DFT results

formula & space group & system & theory & remark & result \\
\hline
Ag$_{2}$SnSSe$_{2}$ & Cmc2$_{1}$, #36 & shear strain of +3.38% between the [010] and [100] directions & GGA-PBEsol & - & total energy per atom referenced to zero strain 1.120 meV atom⁻¹; τ 0.412 GPa \\
ZnSnBi$_{2}$ & Pmmn, #59 & under uniaxial strain of +2% in the [001] direction, other dimensions fixed & MACE-MPA-0 (machine-learned potential) & - & total energy per atom referenced to zero strain 2.036 meV atom⁻¹; axial stress under uniaxial loading (tensile positive) 1.140 GPa \\
ordered Hf$_{1.5}$Ti$_{0.5}$Pt$_{3}$ & Amm2, #38 & (001) plane strained biaxially by +1%, remaining dimensions unchanged & PET-OMat-S (machine-learned potential) & - & total energy per atom referenced to zero strain 4.422 meV atom⁻¹; mean biaxial stress (tension positive) 3.967 GPa \\
orthorhombic MnCoSi & Pnma & +3% biaxial strain in the (001) plane & PET-OMat-S (machine-learned potential) & - & total energy per atom referenced to zero strain 16.99 meV atom⁻¹; mean biaxial stress (tension positive) 7.174 GPa \\
TlCuO$_{2}$ & P6$_{3}$/mmc, #194 & biaxial ε$_{∥}$ = +1.5%, (0001) plane & GGA-PBEsol & - & total energy per atom referenced to zero strain 2.089 meV atom⁻¹; mean biaxial stress (tension positive) 1.685 GPa \\
cubic TiS2 & Fd-3m & -1% biaxial strain in the (110) plane & r2SCAN-L & - & total energy per atom referenced to zero strain 1.740 meV atom⁻¹; mean biaxial stress (tension positive) -1.186 GPa \\
ordered CdSe$_{0.8}$Te$_{0.2}$ & R3m, #160 & biaxial ε$_{∥}$ = +1%, (11$\bar{2}$0) plane & GGA-PBEsol & - & total energy per atom referenced to zero strain 1.136 meV atom⁻¹; mean biaxial stress (tension positive) 0.737 GPa \\
2H-molybdenum ditelluride & - & shear strain of +4.5% between the [11$\bar{2}$0] and [0001] directions & DFT-LDA & - & total energy per atom referenced to zero strain 4.077 meV atom⁻¹; τ 1.146 GPa \\
Au9InSn2 & P-6m2 & +1.5% biaxial strain in the (0001) plane & GGA-PBEsol & doubtful & total energy per atom referenced to zero strain 0.514 meV atom⁻¹ \\
ordered GaTe$_{0.375}$Se$_{0.625}$ & P3m1, #156 & biaxial ε$_{∥}$ = +3%, (0001) plane & rev-vdW-DF2 & - & total energy per atom referenced to zero strain 12.61 meV atom⁻¹; mean biaxial stress (tension positive) 2.422 GPa \\
alpha-tin monoxide & P4/nmm, #129 & uniaxially strained by +1.2% along [110] & rVV10 & - & total energy per atom referenced to zero strain 1.238 meV atom⁻¹; axial stress under uniaxial loading (tensile positive) 1.769 GPa \\
CaNi2As2 & P4/nmm & -4.5% biaxial strain in the (001) plane & GGA-PBEsol & - & total energy per atom referenced to zero strain 31.41 meV atom⁻¹; mean biaxial stress (tension positive) -6.760 GPa \\
Pt$_{2}$Si$_{3}$ & P6$_{3}$/mmc, #194 & uniaxially strained by -0.5% along [11$\bar{2}$0] & PET-OMat-S (machine-learned potential) & - & total energy per atom referenced to zero strain 0.110 meV atom⁻¹; axial stress under uniaxial loading (tensile positive) -0.457 GPa \\
Co7Ni2Cu & P3m1 & -3.6% uniaxial strain along [0001], other dimensions held & EAM (force field) & - & total energy per atom referenced to zero strain 15.46 meV atom⁻¹; axial stress under uniaxial loading (tensile positive) -12.71 GPa \\
CrFe$_{5}$Al$_{2}$ & I4/mmm, #139 & uniaxially strained by -2.4% along [001] & DFT-LDA & - & total energy per atom referenced to zero strain 3.769 meV atom⁻¹; axial stress under uniaxial loading (tensile positive) -4.963 GPa \\
LaWO$_{4}$ & C2/c, #15 & (010) plane strained biaxially by +2%, remaining dimensions unchanged & SevenNet-0 (machine-learned potential) & - & total energy per atom referenced to zero strain 10.33 meV atom⁻¹; mean biaxial stress (tension positive) 5.628 GPa \\